Computed values

1. rock-salt SrO in Fm-3m: AM05 me* 0.51 m_e [experimental value: electron mass 0.77 m_e (polaron, Hall mobility)]
2. Sr2Sn in Fm-3m, cubic: r2SCAN me* 0.53 m_e
3. Rb2AuLiSe2 in C2/m, monoclinic: PBEsol me* 0.39 m_e
4. Y2SSe2 in Immm, orthorhombic: mTASK me* 0.53 m_e